DFT results

freestanding ZrO2 membrane with (010) faces and 6 cation layers, derived from the polar oIII polymorph (Pca2_1), bulk P along [001], H2O surface density of 3 per 27 Å² on each of the two faces / one-shot HSE06 on r2SCAN+rVV10 orbitals and geometries (remark: not checked against measurements; some molecules are loosely bound and turn easily; sensitive to the arrangement of H; the k-mesh can miss a band edge) / average ionization potential of the two surfaces 7.17 eV / mean of the top- and bottom-surface EAs 1.46 eV / calculated energy gap (counting any surface states) 5.70 eV
a free-standing (011) film of 8 cation layers cut from monoclinic (P21/c) HfO2, 1×2 cell, bare / one-shot HSE06 on r2SCAN+rVV10 orbitals and geometries (remark: this method missed its lab check; the k-mesh can miss a band edge) / ionisation energy I from bulk Ev (mean of top and bottom faces) 7.10 eV
free-standing Hf0.5Zr0.5O2 slab (parent phase: monoclinic P21/c, orientation: (-101), cation layers: 8), alternating Hf/Zr atomic layers, clean surfaces / HSE06 on r2SCAN+rVV10 geometries (remark: this method missed its lab check; the k-mesh can miss a band edge) / ionisation energy I from bulk Ev (mean of top and bottom faces) 7.37 eV